hexagonal Y2O2S (P-3m1), (0001) surface by band alignment in G0W0 (on r²SCAN's bands) => ionization energy (G0W0) 6.74 eV, E_vac − E_CBM (G_0W_0) 1.83 eV
(0001)-oriented rhombohedral Ge2P2S6 surface (No. 148) by band alignment in G0W0 (on r²SCAN's bands) => ionization energy (G0W0) 6.52 eV, depth of the G0W0 conduction band minimum below the vacuum level at the most stable surface 4.27 eV
(001)-oriented orthorhombic Ba2SiO4 surface by band alignment in G0W0 (on r²SCAN's bands) => ionization energy (G0W0) 5.84 eV, depth of the G0W0 conduction band minimum below the vacuum level at the most stable surface -1.68 eV
(100)-oriented cubic TiCa6O8 surface (No. 225) by G0W0 from r²SCAN, with the vacuum from r²SCAN (remark: from the mean of two faces 0.4 eV apart) => ionization energy (G0W0) 6.13 eV, E_vac − E_CBM (G_0W_0) 0.06 eV
(010)-oriented monoclinic BiNaSeS surface (No. 12) by band alignment in G0W0 (on r²SCAN's bands) => ionization energy (G0W0) 5.32 eV, depth of the G0W0 conduction band minimum below the vacuum level at the most stable surface 4.03 eV
(100)-oriented wurtzite-derived Zn2PN3 surface, atoms: as cut by band alignment in G0W0 (on r²SCAN's bands) => ionization energy (G0W0) 5.55 eV, E_vac − E_CBM (G_0W_0) 1.08 eV
(001)-oriented tetragonal Er2Ba3O5Cl2 surface (No. 139) by G0W0 from r²SCAN, with the vacuum from r²SCAN (remark: 4f levels left out) => ionization energy (G0W0) 6.99 eV, E_vac − E_CBM (G_0W_0) 1.10 eV
(010)-oriented orthorhombic WMg3N4 surface (No. 31) by G0W0 from r²SCAN, with the vacuum from r²SCAN => ionization energy (G0W0) 6.13 eV, E_vac − E_CBM (G_0W_0) 0.89 eV
(010)-oriented orthorhombic Ga2Mg2O5 surface (No. 46) by band alignment in G0W0 (on r²SCAN's bands) (remark: about 0.5 eV less on a face of like energy) => ionization energy (G0W0) 8.64 eV, depth of the G0W0 conduction band minimum below the vacuum level at the most stable surface 3.96 eV
(111)-oriented monoclinic Pb3TeO6 surface (No. 12) by band alignment in G0W0 (on r²SCAN's bands) (remark: a learned potential puts a cut that couldn't be used 0.10 J/m² lower) => ionization energy (G0W0) 6.27 eV, E_vac − E_CBM (G_0W_0) 3.03 eV, G₀W₀ hole barrier Φ_h from Si at the lowest-energy surface 0.33 eV, G₀W₀ limiting barrier height for carriers from silicon 0.33 eV, G₀W₀ quasiparticle conduction-band discontinuity at the lowest-energy face with respect to Si 1.59 eV
(100)-oriented cubic SnBaO3 surface (No. 221), against: InP by G0W0 from r²SCAN, with the vacuum from r²SCAN (remark: from the mean of two faces 2.0 eV apart) => ionization energy (G0W0) 6.22 eV, E_vac − E_CBM (G_0W_0) 3.25 eV; vs expt.: SnBaO3 (Pm-3m): ionisation energy = 7.01 eV, electron affinity = 3.91 eV
(010)-oriented orthorhombic Zn2MgO3 surface (No. 44), against: water by G0W0 from r²SCAN, with the vacuum from r²SCAN => ionization energy (G0W0) 7.84 eV, E_vac − E_CBM (G_0W_0) 4.00 eV
GeS3 (P21/m), (001) surface by band alignment in G0W0 (on r²SCAN's bands) => ionization energy (G0W0) 5.70 eV, E_vac − E_CBM (G_0W_0) 4.23 eV, G₀W₀ band-edge margin for HER at pH 7 -0.21 eV, E(O2/H2O) − E_VBM (G0W0, pH 7) 0.45 eV, limiting overpotential available for splitting neutral water at the most stable facet from one-shot GW -0.21 eV
(0001)-oriented rhombohedral Ga2HgSe2 surface (No. 166) by band alignment in G0W0 (on r²SCAN's bands) => ionization energy (G0W0) 6.33 eV, depth of the G0W0 conduction band minimum below the vacuum level at the most stable surface 4.23 eV
(10-2)-oriented delta′-SrSiO3 surface by G0W0 from r²SCAN, with the vacuum from r²SCAN => ionization energy (G0W0) 7.47 eV, E_vac − E_CBM (G_0W_0) -0.38 eV
(110)-oriented chalcopyrite CdGeP2 surface by band alignment in G0W0 (on r²SCAN's bands) => ionization energy (G0W0) 5.93 eV, depth of the G0W0 conduction band minimum below the vacuum level at the most stable surface 4.21 eV; vs expt.: CdGeP2 (chalcopyrite, I-42d): electron affinity = 3.98 eV
(0001)-oriented rhombohedral HfTl2Br6 surface (No. 148) by band alignment in G0W0 (on r²SCAN's bands) => ionization energy (G0W0) 8.27 eV, depth of the G0W0 conduction band minimum below the vacuum level at the most stable surface 3.17 eV
(110)-oriented zinc-blende BeS surface (No. 216) by band alignment in G0W0 (on r²SCAN's bands) => ionization energy (G0W0) 7.87 eV, depth of the G0W0 conduction band minimum below the vacuum level at the most stable surface 3.00 eV
(100)-oriented tetragonal Ba2S3 surface (No. 109) by band alignment in G0W0 (on r²SCAN's bands) => ionization energy (G0W0) 5.14 eV, depth of the G0W0 conduction band minimum below the vacuum level at the most stable surface 1.77 eV
(100)-oriented monoclinic InSbS surface (No. 12) by band alignment in G0W0 (on r²SCAN's bands) => ionization energy (G0W0) 5.76 eV, depth of the G0W0 conduction band minimum below the vacuum level at the most stable surface 4.27 eV
(100)-oriented orthorhombic HgBiCsTe3 surface (No. 63), atoms: as cut, against: water by band alignment in G0W0 (on r²SCAN's bands) => ionization energy (G0W0) 5.69 eV, E_vac − E_CBM (G_0W_0) 4.47 eV, G₀W₀ band-edge margin for HER at pH 7 -0.45 eV, E(O2/H2O) − E_VBM (G0W0, pH 7) 0.43 eV, G0W0 min(HER margin, OER margin) at pH = 7 -0.45 eV
(211)-oriented cubic Ti4Sr3RaO12 surface (No. 229) by band alignment in G0W0 (on r²SCAN's bands) (remark: from the mean of two faces 0.5 eV apart; about 1.7 eV less on a face of like energy) => ionization energy (G0W0) 7.10 eV, depth of the G0W0 conduction band minimum below the vacuum level at the most stable surface 3.57 eV
(010)-oriented GaCsS2-mC16 surface (No. 15) by band alignment in G0W0 (on r²SCAN's bands) => ionization energy (G0W0) 6.23 eV, depth of the G0W0 conduction band minimum below the vacuum level at the most stable surface 1.02 eV
Al2Te4O11 (P21/c), (10-2) surface by band alignment in G0W0 (on r²SCAN's bands) => ionization energy (G0W0) 6.93 eV, depth of the G0W0 conduction band minimum below the vacuum level at the most stable surface 2.16 eV
(110)-oriented cubic Zn4SeS3 surface (No. 215) by band alignment in G0W0 (on r²SCAN's bands) => ionization energy (G0W0) 7.19 eV, E_vac − E_CBM (G_0W_0) 3.80 eV, G₀W₀ band-edge margin for HER at pH 7 0.23 eV, E(O2/H2O) − E_VBM (G0W0, pH 7) 1.94 eV, limiting overpotential available for splitting neutral water at the most stable facet from one-shot GW 0.23 eV
(0001)-oriented rhombohedral ScAg3Cl6 surface (No. 148), atoms: as cut by band alignment in G0W0 (on r²SCAN's bands) => ionization energy (G0W0) 6.32 eV, E_vac − E_CBM (G_0W_0) 1.32 eV
(010)-oriented monoclinic CdMg2Te3 surface (No. 9) by band alignment in G0W0 (on r²SCAN's bands) => ionization energy (G0W0) 6.96 eV, E_vac − E_CBM (G_0W_0) 3.69 eV, G₀W₀ band-edge margin for HER at pH 7 0.33 eV, E(O2/H2O) − E_VBM (G0W0, pH 7) 1.70 eV, limiting overpotential available for splitting neutral water at the most stable facet from one-shot GW 0.33 eV
(110)-oriented tetragonal GeO2 surface by G0W0 from r²SCAN, with the vacuum from r²SCAN => ionization energy (G0W0) 9.90 eV, E_vac − E_CBM (G_0W_0) 5.50 eV
(100)-oriented tetragonal MgKAs surface (No. 129), atoms: as cut by band alignment in G0W0 (on r²SCAN's bands) => ionization energy (G0W0) 4.98 eV, E_vac − E_CBM (G_0W_0) 2.45 eV
(110)-oriented zinc-blende BeTe surface, atoms: as cut by band alignment in G0W0 (on r²SCAN's bands) => ionization energy (G0W0) 6.02 eV, E_vac − E_CBM (G_0W_0) 2.78 eV
(100)-oriented tetragonal Be2TeSe surface (No. 115) by band alignment in G0W0 (on r²SCAN's bands) => ionization energy (G0W0) 6.62 eV
(10-110)-oriented rhombohedral Sn4CaTe5 surface (No. 166), against: InP by band alignment in G0W0 (on r²SCAN's bands) => ionization energy (G0W0) 4.46 eV, E_vac − E_CBM (G_0W_0) 3.74 eV, E_CBM − E_CBM(InP) for the most stable facet in G₀W₀ 0.79 eV, E_v(InP) − E_v (G0W0, lowest-energy facet) -1.53 eV, lower of the electron and hole barriers from InP (G0W0) -1.53 eV